{"formula": "H interstitial near the interfaces of a Hf0.5Zr0.5O2/SiO2/Si(001) gate stack", "case": "1.0 Å into the Si from interface 1, the upper (001) face of Si against SiO2, bonded to 2 Si at charge +1, bonded to 1 Si at charge -1, Fermi level at the VBM of Si, against H2 molecules", "xc": "HISS", "remark": "one site in one model; a lower state of another sort isn't counted; not checked against measurements", "ΔHf (q = 0) [eV]": 1.68}
{"formula": "F on O's site in amorphous In-Ga-Zn oxide (In:Ga:Zn = 4:2:3)", "case": "at an O site originally bonded to In at 2.07 Å, In at 2.10 Å, In at 2.17 Å, Fermi level at the conduction band minimum, against ½F2 and ½O2", "xc": "DD-PBE0", "remark": "a learned potential made the glass; not checked against measurements; one site in one model", "charged-state formation energy (q = +1) [eV]": -1.10}
{"formula": "CaBe2Ge2-type LaPt2Ge2", "case": "r2SCAN structure", "xc": "LAK + Boltzmann transport with a constant mean free path", "remark": "the same calculation in r2SCAN missed its lab check; so anisotropic that a polycrystal's value can lie far from the mean", "1/(e·abs(mean RH)) at 295 K [×10²² cm⁻³]": 8.83, "μH(295 K) per nm of mean free path [cm2/V·s]": 0.499}
{"formula": "Al in place of Hf at the 180° domain wall on (100) in polar orthorhombic (Pca21) HfO2", "case": "with the tetragonal pattern kept and the polar layers in register, charge -1, defect at (0.5, 0, 0.5) of the non-polar parent's cell, one defect per 51 Å² of wall", "xc": "LDA on r²SCAN+rVV10 geometries", "remark": "not checked against measurements; uncorrected for its images' field, which can attract the wall", "magnitude of ΔE between the domains on either side of the wall [eV]": 0.003}